First-principles data

| Compound | Symmetry | Case | Method | Remark | Result |
|---|---|---|---|---|---|
| D019 Ti3In | P63/mmc | Ga-for-In substitution, 1 of 6 replaced | AM05 | - | density of electronic states g(E) within roughly 0.4 eV on either side of the Fermi level 1.266 states/eV per atom |
| Cs2UBr6 (111) | Fm-3m | film thickness 12.7 Å | MGGAC | - | conduction band minimum below the vacuum level 4.31 eV |
| La3IrPt (110) | C2/m | film thickness 8.2 Å | optPBE-vdW | - | density of electronic states g(E) within roughly 0.2 eV on either side of the Fermi level 0.951 states/eV per atom |
| Ag2Cr2SiS6 | C2/m | P-for-S substitution (3-fold site), 1 of 18 replaced | r2SCAN | not the ground state | ⟨dNN⟩ (dopant site, 3-fold coordination) 2.400 Å; lattice volume change on a per-atom basis -3.777 % |
| H3OBr | R3m | sheet, 3 layers | rVV10 | - | cleavage energy Ecl 0.29 J/m2 |
| InSiTeS2 | - | sheet | vdW-DF3-opt2 | - | IP 6.00 eV |
| Ti2Fe3Ge2 | R3m | - | PBEsol+DMFT | - | maximum long-time d-shell magnetic moment in the paramagnetic phase 0.733 Bohr magnetons; maximum short-time (τ = 0) d-shell moment 1.817 Bohr magnetons |
| CaIn2Ge2 | P-3m1 | La substituting for Ca, 1 in 6 | WC | - | density of electronic states g(E) within roughly 0.4 eV on either side of the Fermi level 0.227 states/eV per atom |
| Sr2Te3Se3 | Cm | - | PET-OMat-S (machine-learned potential) | - | transverse acoustic velocity vT in polycrystalline form 1.256 km s⁻¹; Debye temperature from elastic constants 136.2 K |
| cubic double perovskite Sr2AlTaO6 | - | Zn-for-Ta substitution, 1 of 4 replaced | LDA | doubtful: the moment doesn't fit the electron count, so bands are partly filled on this k-mesh | net magnetic moment of the simulation cell (spin only) 2.358 Bohr magnetons; maximum atom-resolved spin moment 0.137 Bohr magnetons |
| RuIn3 | Pnma | - | PET-MAD-S 1.6 (machine-learned potential) | - | mean atomic volume 20.6 A^3/atom |
| Ta2Nb3C2N3 | P3m1 | - | rev-vdW-DF2 | - | density of electronic states g(E) within roughly 0.4 eV on either side of the Fermi level 0.449 states/eV per atom |
| Ni3Au2CuSn6 (10-10) | P-3m1 | film thickness 10.6 Å | r2SCAN | - | surface energy per unit area 0.99 J/m2 |
| YNbN2 | P63/mmc | V substituting for Nb, 1 in 8 | MVS | doubtful: the average over energy may be far from the value at the Fermi level itself, and can even change the other way | density of electronic states g(E) within roughly 0.4 eV on either side of the Fermi level 0.039 states/eV per atom |
| Mg4Zr5 | I4/mmm | - | EAM (force field) | - | C44 54.63 GPa; Poisson's ratio from the Hill-averaged bulk and shear moduli 0.353; vL (polycrystal) 5.615 km s⁻¹; transverse acoustic velocity vT in polycrystalline form 2.675 km s⁻¹; Debye temperature from elastic constants 320.6 K |
| layered antiperovskite Na4OI2 | - | Te-for-I substitution, 1 of 10 replaced | HSEsol | - | calculated max. energy gap near EF 3.179 eV; calculated HOMO-LUMO gap 0.000 eV; net magnetic moment of the simulation cell (spin only) 1 Bohr magnetons; maximum atom-resolved spin moment 0.347 Bohr magnetons |
| MnFe4Pt4Ni | P4mm | Ru-for-Fe substitution (site 2 of 4), dopant: Ru, 25% | r2SCAN | not the ground state; doubtful | density of electronic states g(E) within roughly 0.4 eV on either side of the Fermi level 0.727 states/eV per atom; spin polarization near the Fermi level -40.60 %; net magnetic moment of the simulation cell (spin only) 13.78 Bohr magnetons; maximum atom-resolved spin moment 3.879 Bohr magnetons |
| Hf3NbN4 | R-3m | - | r2SCAN+rVV10 | - | mean atomic volume 11.3 A^3/atom |
| Cd4SeTe3 | Amm2 | - | PBEsol | - | G_Hill 14.36 GPa; Hill-averaged Young's modulus 38.83 GPa; Poisson's ratio from the Hill-averaged bulk and shear moduli 0.352; vL (polycrystal) 3.295 km s⁻¹; transverse acoustic velocity vT in polycrystalline form 1.575 km s⁻¹; Debye temperature from elastic constants 164.9 K |
| Si4CGe3 (100) | I-42m | film thickness 7.9 Å | PBEsol | - | calculated E_gap 0.00 eV |
| Hf5ZrVSb2 | Amm2 | - | WC | doubtful: it includes the strain energy of another functional's geometry | Zr6VSb2–Hf6VSb2 mixing energy (P-62m endmembers as reference) 11.82 meV per atom |
| Mg2Sn2GeO8 | C2/m | neutral O vacancy defect (next to 1 Ge), 26 atoms per supercell, pure elements as reference | HSE06 | - | formation energy E_f 4.65 eV |
| Mn7Fe | Fm-3m | neutral Mn vacancy defect (next to 12 Mn), 32-atom supercell | PBEsol | - | density of electronic states g(E) within roughly 0.4 eV on either side of the Fermi level 1.405 states/eV per atom; spin polarization near the Fermi level -5.73 % |
| SnSi9 | I-4 | neutral Si-on-Sn antisite, 40-atom cell, Sn-rich | vdW-DF-C09 | doubtful: it includes the strain energy of another functional's geometry | formation energy E_f -0.42 eV |
| Hf2CoN2 | I4/mmm | - | PBEsol | - | lowest zone-center optical phonon frequency (negative if imaginary) 128.0 1/cm |
| L12 PdCu3 | - | Li-for-Cu substitution, dopant: Li, 16.7% | r2SCAN | - | density of electronic states g(E) within roughly 0.4 eV on either side of the Fermi level 0.283 states/eV per atom |
| ordered LuSe0.5S0.5 | P4/mmm | - | r2SCAN | - | calculated E_gap 0.00 eV |
| Nb2Pt9Al | P4/mmm | Zn-for-Pt substitution (site 3 of 4), 1 of 18 replaced | PBEsol | - | density of electronic states g(E) within roughly 0.4 eV on either side of the Fermi level 0.763 states/eV per atom |
| Ba8Te2SeSI4 | Immm | - | r2SCAN | - | density of electronic states g(E) within roughly 0.4 eV on either side of the Fermi level 0.390 states/eV per atom; Ba4TeSI2–Ba4TeSeI2 mixing energy (Cmmm endmembers as reference) 0.487 meV per atom |
| InGa2Al2Sb5 (010) | Cm | film thickness 8.8 Å | HSE06 | - | IP 5.06 eV |
| Zr3TaSe8 | - | 2D sheet | WC | - | density of electronic states g(E) within roughly 0.4 eV on either side of the Fermi level 0.327 states/eV per atom |
| NbMoN2 | Pmma | neutral N vacancy defect (next to 2 Mo and 4 Nb), 32-atom supercell | r2SCAN+D3(BJ) | - | density of electronic states g(E) within roughly 0.4 eV on either side of the Fermi level 0.415 states/eV per atom |